r2SCAN + harmonic transition-state theory gives migration of the iodine interstitial in Si₂Ti (Fddd, no. 70) (in its equilibrium configuration I kicks out a host Si and occupies its site, along the fastest diffusion direction [001] (a shortest, c longest), HI and H₂ partial pressures of 1 bar each, assuming a dilute solution and no compound formation) (remark: not checked against measurements; the small cell strains the interstitial, raising its energy; the small cell strains the saddle, raising its energy; one saddle of the network is mostly a move of host atoms, with an assumed prefactor; one hop wasn't confirmed by a DFT saddle, so a barrier may be higher) a log10 P (permeability in atoms/m/s, T = 100 °C) of -90.3, a log10 P (permeability in atoms/m/s, T = 400 °C) of -42.5 and a log10 P (permeability in atoms/m/s, T = 800 °C) of -20.3.